When MnNi7Bi2As2 (I4/mmm) is calculated with r²SCAN, the manganese 3d density of states at the Fermi energy per eV per manganese atom is 0.27, the nickel 3d density of states at the Fermi energy per eV per nickel atom is 0.50, the bismuth 6s density of states at the Fermi energy per eV per bismuth atom is 0.056, the bismuth 6p density of states at the Fermi energy per eV per bismuth atom is 0.41, the arsenic 4s density of states at the Fermi energy per eV per arsenic atom is 0.028 and the arsenic 4p density of states at the Fermi energy per eV per arsenic atom is 0.35. When Ti5SiSb3 (P63/mcm) is calculated with r²SCAN, the plasma energy ħω_p is 2.10 eV, the root mean square (RMS) electron velocity on the Fermi surface is 2.38 ×10⁵ m/s, the λ × ρ_0 is 29.3 ×10⁻¹⁶ Ω m², the plasma frequency along the direction where it is lowest is 1.83 eV, the largest principal value of ω_p is 2.57 eV and the ρλ along the most favorable axis is 21.0 ×10⁻¹⁶ Ω m².